Computed values

amorphous Si90Sr10 oxide
functional: r²SCAN
remark: a learned potential made the glass
static dielectric constant: 4.69

glassy Si<sub>0.83</sub>Mg<sub>0.17</sub>O<sub>1.354</sub>N<sub>0.318</sub>
functional: r2SCAN with HSE06's shift
remark: a learned potential made the glass
calculated Tauc gap: 5.55 eV
refractive index at 633 nm: 1.604